Calculated properties

binary-encounter-Bethe (BEB) theory on G0W0 levels//ωB97X-D3(BJ) predicts that gaseous TiCp2Me (name: bis(cyclopentadienyl)(methyl)titanium) (remark: not checked against measurements) has a Maxwellian-averaged ionization rate coefficient at an electron temperature of 2 eV of 1.6e-15 m³/s, a Maxwellian-averaged ionization rate coefficient at an electron temperature of 3 eV of 1e-14 m³/s, a Maxwellian-averaged ionization rate coefficient at an electron temperature of 5 eV of 5.4e-14 m³/s and a Maxwellian-averaged ionization rate coefficient at an electron temperature of 10 eV of 2.5e-13 m³/s.
binary-encounter-Bethe (BEB) theory on G0W0 levels//ωB97X-D3(BJ) gives gaseous GaCl(NH2)2 (name: diamidochlorogallium) (remark: not checked against measurements) a Maxwellian-averaged ionization rate coefficient at an electron temperature of 2 eV of 3e-16 m³/s, a Maxwellian-averaged ionization rate coefficient at an electron temperature of 3 eV of 2.5e-15 m³/s, a Maxwellian-averaged ionization rate coefficient at an electron temperature of 5 eV of 1.6e-14 m³/s and a Maxwellian-averaged ionization rate coefficient at an electron temperature of 10 eV of 8.2e-14 m³/s.
binary-encounter-Bethe (BEB) theory on Hartree-Fock orbitals with an ωB97M-V threshold gives gaseous Mg(OH)(Me-amd) (name: (N,N'-dimethylacetamidinato)(hydroxo)magnesium) (remark: not checked against measurements) a Maxwellian-averaged ionization rate coefficient at an electron temperature of 2 eV of 5.9e-16 m³/s, a Maxwellian-averaged ionization rate coefficient at an electron temperature of 3 eV of 3.9e-15 m³/s, a Maxwellian-averaged ionization rate coefficient at an electron temperature of 5 eV of 2.3e-14 m³/s and a Maxwellian-averaged ionization rate coefficient at an electron temperature of 10 eV of 1.2e-13 m³/s.